Task: estimate the ωB97X-D3(BJ) result for the gas-phase ligand-exchange reaction SiBr4 + AlH3 → SiHBr3 + AlH2Br.
Answer: transition-state entropy at 298 K and 1 bar (relative to the separated reactants, singlet path, step 1 of 2) -141.1 J/(mol K) and zero-point contribution to the transition-state enthalpy (relative to the separated reactants, singlet path, step 1 of 2) 8.6 kJ/mol